Simulation summary

* isolated Cu atom on Pt(111) precovered with 1/4 monolayer of S: DFT-PBEsol (remark: the same calculation in r2SCAN+rVV10 missed its lab check on metal adatoms; the added element's arrangement is assumed) adatom binding energy relative to the free atom (negative = bound) -3.077 eV
* bare (110) surface of NiAl, ordered monolayer of the phosphonic acid C11H26NO3P (R-PO(OH)2 → RPO3H* + ½ H2, R = 11-aminoundecyl): optB88-vdW on rev-vdW-DF2 geometries (remark: not checked against measurements; a small difference, which magnifies errors) ΔE_rxn per additional molecule for a coverage change from 3.46 to 4.33 nm⁻² (exothermic if negative) -4.5 eV
* reaction Ru(PF3)2* → Ru(PF3)* + PF3* on Ru/Si-terminated CsCl-type RuSi(110) precovered with 6.2 P per nm², 0.97 nm² cell: harmonic transition-state theory on rev-vdW-DF2 (remark: this method missed its lab check on clean surfaces' barriers; the surface itself rearranges; the layer rearranges into a higher form than its reference, and a lower one may exist) log10(kf/s⁻¹) at 200 °C 1.4, log10(kf/s⁻¹) at 300 °C 3.6, log10(kf/s⁻¹) at 400 °C 5.1, base-10 logarithm of the per-site reverse rate constant in s⁻¹ at 300 °C and unit coverages 5.3
* adsorbate-free amorphous Al₂O₃, ligand transfer O* + NbCl5 → O-NbCl4* + Cl*, which hands Cl to a top Al atom (originally bonded to 3 O), 1.11 nm² cell: r2SCAN+rVV10 (remark: not checked against measurements; a higher saddle may lie on the way; one patch of a glass that a learned potential made) energy of the transition state relative to the isolated reactants -1.97 eV, activation energy of the reverse reaction 0.34 eV
* the aqueous cleavage of the B-O bond of BF2-OSi(OH)3 (a cluster model of borosilicate glass) by F⁻, 3 further explicit waters, etchant at 1 mol/L, associative path: LC-ωPBE-D3(BJ)/SMD//B3LYP-D4 (remark: this method missed its lab check; the change with temperature is unreliable; the vibrations don't confirm a saddle) lg(k/s⁻¹) per bond from Eyring theory at 80 °C and c(etchant) = 1 mol/L -1.3
* substitutional F_N in an a-HfO₂/a-SiO₂ stack between TiN(001) electrodes with an O excess of 1.7 nm⁻², in the electrode's outer plane at interface 1 (with the amorphous HfO2), at a site bonded to 5 Ti, 8.6×10¹³ per cm²: DFT-PBEsol (remark: one site in one model; not checked against measurements) formation energy with the electron reservoir at the electrode Fermi level and F₂ and N₂ molecules as the atomic reservoirs -1.74 eV
* diamond cubic Si [Fd-3m], Ge on Si's site next to interstitial Li, charge +1, C3v symmetry, atom: the defect's Li, with 1 Ge and 9 Si as neighbours: DFT-r2SCAN largest wavenumber from the one-atom partial Hessian (rest of the lattice frozen) 401 cm^-1, single-atom vibrational frequency along the axis of intermediate stiffness with all other atoms frozen 392 cm^-1, single-atom vibrational frequency in the softest direction with all other atoms frozen 391 cm^-1, largest wavenumber from the one-atom partial Hessian (rest of the 64-site supercell frozen, one k-point) 403 cm^-1
* O_i in a-In-Ga-Zn-O (In:Ga:Zn = 10:1:1), at a site where it rests at charge 0 as a peroxide ion, with O bonded to In at 2.17 Å, In at 2.21 Å, and O bonded to In at 2.16 Å, In at 2.24 Å: DFT-HSE06 (remark: a learned potential made the glass; not checked against measurements, and a related check on crystals missed; a single hole may be bound too weakly; one site in one model) (-/2-) charge transition level below the CBM 0.81 eV, (-/2-) charge transition level above the VBM 1.22 eV
* NH₂/NH-terminated β-Si₃N₄(0001) (6.0 NH₂ nm⁻², 6.0 NH nm⁻²), band of the bend of CH bonded to two C and Ru (the 6th highest in wavenumber of 7 such; 2 modes per cell) at the reacting site after the step Ru(chd)(CO)3 → Ru(chd)(CO)2* + CO (chd = 1,3-cyclohexadiene), 1.5 nm² cell: DFT-PBEsol (remark: not checked against measurements; the product may have lower forms) infrared band strength per cell for out-of-plane polarisation 0.6 km/mol
* amorphous phase of In-Ga-Zn-O with 3:2:1 cation stoichiometry, O atom (bonded to 2 In and 1 Ga at 1.91 to 2.09 Å), defect-free, quenched sample 6: DFT-r2SCAN (remark: such values missed their lab check; a learned potential made the glass) oxygen-17 quadrupolar coupling C_Q 5.73 MHz, EFG tensor asymmetry 0.34
* S substituting for Cu at the coincidence interface of Al-terminated θ-CuAl2(001) with two sheets of graphene, one solute atom per 1.08 nm², matched at 3:20 surface cells, rotated by 15°, graphene strained by 3.5% and -0.4%: r2SCAN+rVV10 (remark: not checked against measurements; an idealized interface, with no sites tried inside the graphene; the solute relaxes over 1 Å off that site) segregation energy from its most stable form, off the lattice sites beside an empty Cu site, in bulk CuAl2 (negative if bound) (most stable site) -1.82 eV
* bare Ge(100), with buckled dimers (p(2×2)), C atom (bonded to 3 C) of intact adsorbed Ru(EtCp)2, coverage 0.78 per nm²: r2SCAN ΔSCF on r2SCAN+rVV10 geometries (remark: its lab check passed, but had no case like this; partly dissociated, with a bond stretched by over 18%; less sure, as electrons probably drifted into a level that the hole pulls down) C 1s BE (vs. E_vac of the adsorbate-free surface, one-point calibration to experiment) 289.33 eV
* C [Fd3̄m], substitutional Rh, net spin 1 μB at charge 0 and 0 μB at charge -1: HISS (remark: the spin is unsure; this method missed its lab check) (0/-) charge transition level above the VBM 4.59 eV, (0/-) charge transition level below the CBM 1.43 eV
* Ge on Si's site near the interface of pseudomorphic Si0.5Ge0.5 on Si(001), 3.4 Å into the Si from interface 1, at a site bonded to 4 Si: DFT-HSE06 (remark: one site in one model; shallow levels aren't counted) lowest-energy charge state over the entire Si₀.₅Ge₀.₅ bandgap 0.00 e
* O-site Cl dopant in low-density a-InGaZnO₄ (5.53 g/cc), charge +1, as a chloride ion, with Cl bonded to In at 2.56 Å, In at 2.58 Å, Zn at 2.64 Å: DFT-r2SCAN (remark: a learned potential made the glass) harmonic frequency of the defect's highest localized mode with the host clamped 262 cm^-1, Bader effective charge of that Cl -0.66 e
* ordered In₀.₂₅Al₀.₇₅P [P4̄3m], substitutional Bi impurity at the Al site, an ordered alloy: DFT-HSE06 highest stable charge state 2 e, lowest stable charge state 0.00 e
* rutile GeO2 [P42/mnm], Rh on Ge's site, net spin 2 μB at charge +1 and 1 μB at charge 0: DFT-HSE06 total mass-weighted distortion ΔQ (+1/0) 0.87 amu^½ Å, ΔR_max between charge states +1 and 0 0.04 Å
* the reaction SiH2Cl2* → SiHCl2* + H* on Si-terminated IrSi(011) (axes b < a < c) precovered with 8.9 Cl per nm², 1.57 nm² cell: RPBE//rev-vdW-DF2 transition-state energy relative to the gas-phase reactant 2.20 eV, difference in gas-referenced transition-state energy between the covered and clean surfaces (covered − clean) 1.83 eV
* ordered Mg₀.₅Zn₀.₅O [Pmc2₁], substitutional Cr impurity at the Mg site, an ordered alloy, in the growth that favours it most, with chemical potentials relative to the elements of -1.46 eV for Cr and -2.66 eV for Mg: r2SCAN with HSE06 band edges (remark: the host itself is unstable; the chemical potentials are unsure; an unsure finite-size correction; not checked against measurements) energy of formation for net charge +3 with the electron chemical potential at the VBM -3.79 eV
* perovskite BaTiO₃/BaSnO₃ (111) superlattice, 1 and 1 cation planes in turn, stress-free, space group Fm-3m: DFT (LDA) (remark: not checked against measurements) theoretical bandgap energy 3.2 eV
* a-GaZnO (Ga:Zn = 2:1), Ga atom (bonded to 4 O; 3.78 Å from the defect) at an O vacancy (charge +2; the missing O was bonded to 2 Ga and 1 Zn; nearest metals Ga at 2.1 Å, Zn at 2.1 Å, Ga at 2.5 Å, Zn at 2.8 Å and Ga at 3.1 Å): DFT-r2SCAN (remark: not checked against measurements; a learned potential made the glass; includes a lasting rearrangement of the glass; without the cell's charged background, about 0.2 eV higher per unit of positive charge; with the core hole its sign may differ) ΔEB(Ga 1s, initial state) with respect to the pristine-film Ga average 0.26 eV, initial-state ΔBE(Ga 1s) vs. the same atom without the defect 0.04 eV
* Ru [Fm3̄m], under a constant hydrostatic pressure of 8 GPa, in tension along [111], other stresses relaxed, stress and strain counted from the hydrostatic state: DFT-r2SCAN (remark: past the first instability in r2SCAN) lateral strain ε_lat parallel to [11̄0] at 20% axial extension -2.8 %, lateral strain ε_lat parallel to [11̄0] at 22.5% axial extension -3.1 %, lateral strain ε_lat parallel to [11̄0] at 25% axial extension -3.4 %
* 4H-SiC, substitutional P impurity at the Si site neighboring a substitutional S impurity at the C site, in its lowest form at each charge: DFT-HSE06 (remark: the pair may not be bound; not checked against measurements) (2+/+) charge transition level above the VBM 1.34 eV, dε(+2/+1)/dP, referenced to the VBM 6 meV/GPa, pressure coefficient of the (+2/+1) transition level relative to the conduction band, as depth below the CBM -3 meV/GPa
* rhombohedral Bi₂Se₃, N at an interstitial site: DD-RSH-CAM (remark: a lower state may be missing; a charge may not be stable; a further charge may be stable; this method missed its lab check) highest stable charge state 3 e, lowest stable charge state -1 e
* InN (101̄0) surface, otherwise clean, reaction Cl* + H* → HCl(g) (recombinative desorption) at two bonded surface atoms (In-Cl and N-H), 1.61 nm² cell: r2SCAN+rVV10 ΔZPE of reaction (to separated products) -0.16 eV
* pristine Al(111) slab, band of the Al-Cl stretch of Cl bonded to Al and Mo (mixed with the antisymmetric Mo-Cl stretch of Cl bonded to Al and Mo; Al-Mo stretch of Mo bonded to four Al and four Cl; 3 modes per cell) at the reacting site before the step MoCl4* → MoCl3* + Cl* (earlier: MoCl5 dissociates at its bond to Cl), 1.1 nm² cell: r2SCAN+rVV10 (remark: such values missed their lab check in r2SCAN+rVV10) intensity-weighted mean harmonic frequency 324 cm^-1
* hexagonal La₂O₃, substitutional N impurity at the O site neighboring a substitutional Si impurity at the La site, charge +3, spin 1/2, on the O site with 4 La at a mean 2.39 Å, about C1 symmetry, nucleus: La with 7 O at 2.30 to 2.86 Å, 3.63 Å from the atom with the most spin: DFT-HSE06 (remark: the isotropic part lacks core polarization) ¹³⁹La Fermi contact hyperfine coupling 8.10 MHz, b(¹³⁹La) (A∥ = a_iso + 2b) 3.36 MHz
* [Cu(H₂O)₆]²⁺ + C₆H₁₈N₄ = [Cu(C₆H₁₈N₄)(H₂O)]²⁺ + 5 H₂O (aqueous), ligand, in any protonation state: triethylenetetramine: r2SCAN-D4/SMD//B3LYP-D4 with no outer waters (remark: the same calculation in ωB97M-V/SMD missed its lab check; the method's mean absolute error on like measurements is 10.1 log units) log10 of the stability constant at 25 °C 39.4
* α-AlF₃(011̄2) with an added AlF₃ monomer, reaction Al(N2H4)* + N2H4(g) → Al(N2H4)2* at the added Al atom (originally bonded to 5 F), 1.92 nm² cell: RPBE//r2SCAN+rVV10 (remark: not checked against measurements; a state may be metastable) energy change on ligand uptake -1.41 eV
* the aqueous conversion of [Fe(C2H8N2)(OH)(H2O)3]⁺ (distorted octahedral, quintet, ligand bound by 2 amine N) to [Fe(C2H8N2)(OH)(H2O)2]⁺ (trigonal bipyramidal, quintet, ligand bound by 2 amine N), balanced by liquid water; ligand, in any protonation state: ethylenediamine: LC-ωPBE-D3(BJ)/SMD//B3LYP-D4 with no outer waters (remark: not checked against measurements) standard-state Gibbs free energy change (25 °C) -11.1 kJ mol⁻¹
* ZrN [Fm3̄m], unsupported 1.78-nm-thick nanosheet with (110) faces, made, 11 atomic layers: DFT-r2SCAN (remark: magnetic here, unlike the bulk, perhaps spuriously) electronic density of states at the Fermi energy, N(EF) 0.377 states/(eV atom)
* crystalline InGaZnO₄ (R3m) containing 4.9×10²⁰ cm⁻³ of substitutional Ge on 4% of the In positions, crystal with Ga and Zn in separate layers, periodic array of neutral dopants, at the undoped r2SCAN lattice, no spin-orbit coupling: DFT-r2SCAN (remark: the same calculation in HSE06 missed its lab check) theoretical carrier-induced bandgap shift at matched electron density (undoped host, uniform neutralising background) -0.001 eV, absorption-edge upshift ΔE (undoped host + jellium, same electron concentration n) 0.795 eV, optical mass m_opt with the donors replaced by host atoms and jellium at the same free-electron count 0.354 m_e, Drude plasma frequency of the pristine host with the same electron concentration and a uniform compensating background 1.38 eV